Calculated properties

La2ScZn [P4mm] | DFT-PBEsol | D_calc 6.213 g/cm3 | average nearest-neighbor distance ⟨dNN⟩ 3.081 angstrom | lattice parameter a 3.535 angstrom | lattice parameter c 8.301 angstrom | average Zn-site bond length (4 nearest neighbors) 2.840 angstrom
HfNbPd [P4/nmm] | hybrid DFT (HSE06) | computed VBM–CBM gap 0.0 eV
Be2Cl3I [Cm] | r2SCAN+D3(BJ) (remark: doubtful) | reciprocal of the direction-averaged inverse hole effective mass 3.963 m_e
In₃Hg₃AsP₂Se₃ [#8] | DFT (r2SCAN) | D_calc 6.545 g/cm3 | average nearest-neighbor distance ⟨dNN⟩ 2.553 angstrom | lattice parameter a 7.395 angstrom | length of lattice vector b 12.81 angstrom | lattice parameter c 7.488 angstrom | interaxial angle β in the conventional cell 109.2 deg
GaInAlBAs₄ [#6] | DFT-PBEsol | cell volume per atom 21 Å³ per atom
SbAl₂B₂As₅ [#160] | DFT (LDA) | mean density of states in a window of roughly ±0.2 eV centred on EF 0.391 states/eV per atom
LaPd2GeSi [I4mm], on the lattice of LaCu2GeSi | DFT-PBEsol (remark: without LO-TO splitting) | highest phonon wavenumber at q = 0 (without LO–TO splitting) 379 cm^-1
ordered Mg₀.₂₅Cd₀.₂₅Zn₀.₅Te₀.₅S₀.₅ [#3] | DFT-PBEsol | cell volume per atom 26 Å³ per atom